- Au3K3Sb2 [R-3m], Co-for-Au substitution (Co_Au), under the most favorable growth conditions for the defect: r2SCAN+rVV10 with HSE06 band edges formation energy (charge +1, Fermi level at VBM) 0.56 eV, formation energy (charge 0, Fermi level at VBM) 0.90 eV, formation energy (charge -1, Fermi level at VBM) 2.81 eV
- ZrSe3 [P21/m], (001) surface, ending in 2 Se over Zr, from the bulk band edges: HSE06 valence band maximum below the vacuum level 5.8 eV
- CoCu2SiO5 (11-1) surface [C2/m], outermost layer a half layer of Cu, subsurface Cu and O, from the bulk band edges: r2SCAN+U valence band maximum below the vacuum level 5.9 eV
- Sr2NF [Fd-3m]: r2SCAN cell volume per atom 19 Å³ per atom
- RbSbBrF3 [P-1], (001) surface, ending in Br over Sb, from the bulk band edges: HSE06 valence band maximum below the vacuum level 7.2 eV
- Y4GeTe4 [C2/m], I-for-Te substitution (I_Te), Wyckoff position 4i (0.4, 0, 0.6), at the chemical potential limit that most favours the defect: r2SCAN+rVV10 with HSE06 band edges formation energy (E_F = E_g/2) -0.17 eV
- Ba0.5Sr0.5Cu2O2 [I41/amd], random alloy: r2SCAN avg. NN spacing (Ba–O) 2.79 Å, avg. NN spacing (Sr–O) 2.64 Å
- HfGe (110) surface [Fm-3m], outermost layer a half layer of HfGe, subsurface HfGe: r2SCAN work function Φ 4.4 eV
- tetragonal perovskite TiPbO3 (110) surface, outermost layer a half layer of O, subsurface PbTiO: r2SCAN shift of the outer O atoms toward the vacuum, relative to the slab midplane -0.14 Å
- ordered SiSe0.5S1.5 [Cm], Se vacancy (V_Se), under the most favorable growth conditions for the defect: r2SCAN+rVV10 with HSE06 band edges formation energy (E_F = E_g/2) 1.62 eV
- Ta4Rh5Sb5 [I-4], (110) surface, ending in Rh over TaSb, from the bulk band edges: HSE06 electron affinity χ 3.4 eV
- AlAu2Sr (101) surface [Pnma], outermost layer Au, subsurface Sr and Au: r2SCAN work function Φ 2.9 eV
- Cu2AgAsS4 (110) surface [I-42m], outermost layer S, subsurface 2 Cu and, on the other side, outermost layer AgAsS2, subsurface S: r2SCAN average surface energy 0.38 J m⁻², average of the principal surface stresses (mean of both faces, tension positive) 0.8 N/m
- Sr2.5Ca1.5IrO6 [R-3c], random mixed crystal: r2SCAN cell volume per atom 14 Å³ per atom
- TbCsS2 (10-14) surface [R-3m], outermost layer S, subsurface CsTb: r2SCAN+rVV10 surface energy γ 0.5 J m⁻²
- Cu3POSe3 [Cm], (001) surface, ending in half a plane of Cu over 2 Se and, on the other side, ending in half a plane of Cu over Se: r2SCAN average surface energy 0.22 J m⁻², average of the principal surface stresses (mean of both faces, tension positive) -0.1 N/m